First-principles data

Crystal	Symmetry	Theory	Result
CaLa2PtO6	P21/c	r2SCAN meta-GGA	elastic constant (C44) 59.6 GPa; elastic constant (C55) 43.8 GPa; elastic constant (C66) 90.2 GPa; elastic constant (C15) -4.1 GPa; elastic constant (C25) 4.0 GPa; elastic constant (C35) -4.7 GPa
Cu2Si	Immm	r2SCAN meta-GGA	wavelength (dip in reflectance) 620 nm; reflectance (dip in reflectance) 64 %
NH4I3	Pnma	r2SCAN+rVV10	electrons per atom (filled shells, N 2p) 4.2; band centre from the valence band top (filled shells, N 2p) -8.78 eV; electrons per atom (filled shells, H 1s) 0.5; band centre from the valence band top (filled shells, H 1s) -8.79 eV; electrons per atom (filled shells, I 5p) 5.2; band centre from the valence band top (filled shells, I 5p) -1.44 eV
Ag6SbBr12	R-3	r2SCAN+rVV10	volume 27.7 Å³/atom
Y3AgZn2	P4/mmm	r2SCAN meta-GGA	bulk modulus 67 GPa
MgCu4Zn8	I4/mmm	r2SCAN meta-GGA	absorption of a small sphere in water (400 to 700 nm) 10 μm²/μm³; absorption of a small sphere in water (700 to 1350 nm) 2.0 μm²/μm³
Sc3ZnN	R-3c	r2SCAN meta-GGA	nearest neighbours (Sc–N) 2.21 Å; nearest neighbours (Sc–Zn) 2.80 Å
Sr3Ga2P4	C2/c	GW (G₀W₀@r2SCAN)	computed band gap 2.04 eV